First-principles data

compound	system	functional	remark	result
methylated a-SiO2 (SiOCH model) with 2.8 Si-CH3 and 1.4 OH per nm²	reaction Si(OH)(OtBu)3 → C12H27O4Si* + H* (by O-H scission, opening one of the surface's Si-O bonds; Si(OH)(OtBu)3 = tris(tert-butoxy)(hydroxy)silane), 1.45 nm² cell, gas at 10 Pa	transition-state theory on optB88-vdW//r2SCAN+rVV10	r2SCAN+rVV10 missed its lab check on sticking probabilities; a lower path may exist; one patch of a glass that a learned potential made; the slab may have a lower form; with estimated vibrations	log10 of net reaction events per site per second at 150 °C, disregarding competing reactions -5.9; log10 of net reaction events per site per second at 250 °C, disregarding competing reactions -5.6; log10 of net reaction events per site per second at 350 °C, disregarding competing reactions -5.3; log10 of net reaction events per site per second at 450 °C, disregarding competing reactions -5.2
a-Si3N4 surface bearing 4.3 NH2 groups and 4.3 NH groups per nm²	reaction N-H* + MoO2(acac)2 → N-MoO2(acac)* + Hacac (MoO2(acac)2 = bis(acetylacetonato)dioxomolybdenum) at a full inhibitor layer of acetic acid (bound by AcOH + NH2* → C2H3O2* + NH3; 4.3 per nm²), less one molecule per cell,, 1.16 nm² cell, gas at 10 Pa	transition-state theory on HSE06-D3(BJ)//r2SCAN+rVV10	not checked against measurements; crowded by its periodic images; its edge-sharing tetrahedra may be unusually reactive; one patch of a glass that a learned potential made; the slab has a lower form; with estimated vibrations	log10 of net reaction events per site per second at 150 °C, disregarding competing reactions -8.9; log10 of net reaction events per site per second at 250 °C, disregarding competing reactions -7.9; log10 of net reaction events per site per second at 350 °C, disregarding competing reactions -7.3
bare Ru(0001)	reaction [C4H9S]* + AlCl3 → Cl* + [C4H9S]AlCl2* at a full inhibitor layer of butanethiol (bound by BuSH → C4H9S* + ½ H2; 5.7 per nm²), less one molecule per cell,, 1.57 nm² cell, gas at 10 Pa	transition-state theory on rev-vdW-DF2//r2SCAN+rVV10	not checked against measurements; a higher saddle may lie on the way; an unconfirmed saddle; the product can fall back, so it assumes a further step that takes 1 s; the separated products may be too high; with estimated vibrations	log10 of net reaction events per site per second at 150 °C, disregarding competing reactions -7.9; log10 of net reaction events per site per second at 250 °C, disregarding competing reactions -6.4; log10 of net reaction events per site per second at 350 °C, disregarding competing reactions -5.4
OH-terminated amorphous HfO2 (6.7 OH nm⁻²)	reaction Hf(NMe2)4 → HfC8H24N4(H)* (in which the surface's O-H bond parts, with what it took from the surface in brackets; Hf(NMe2)4 = tetrakis(dimethylamido)hafnium) at a full inhibitor layer of 3-hexyne (bound by hexyne + H* → C6H11*; 2.5 per nm²), 1.19 nm² cell, gas at 10 Pa	transition-state theory on ωB97M-V//r2SCAN+rVV10	not checked against measurements; a product has no bond to the surface, and might desorb; one patch of a glass that a learned potential made; the product can fall back, so it assumes a further step that takes 1 s; with estimated vibrations	log10 of net reaction events per site per second at 150 °C, disregarding competing reactions -17.3; log10 of net reaction events per site per second at 250 °C, disregarding competing reactions -18.0; log10 of net reaction events per site per second at 350 °C, disregarding competing reactions -18.4
OH-terminated amorphous Al2O3 (7.2 OH nm⁻²)	reaction O-H* + Mo(PhEt)2 → O-Mo(PhEt)(PhEt·H)* (Mo(PhEt)2 = bis(ethylbenzene)molybdenum) at a full inhibitor layer of acetylacetone (enol) (bound by Hacac + OH* → C5H7O2* + H2O; 3.6 per nm²), less one molecule per cell,, 1.11 nm² cell, gas at 10 Pa	transition-state theory on optB88-vdW//r2SCAN+rVV10	not checked against measurements; a lower path may exist; an unconfirmed saddle; crowded by its periodic images; one patch of a glass that a learned potential made; the product can fall back, so it assumes a further step that takes 1 s; the slab has a lower form; with estimated vibrations	log10 of net reaction events per site per second at 150 °C, disregarding competing reactions -29.6; log10 of net reaction events per site per second at 250 °C, disregarding competing reactions -27.1; log10 of net reaction events per site per second at 350 °C, disregarding competing reactions -25.3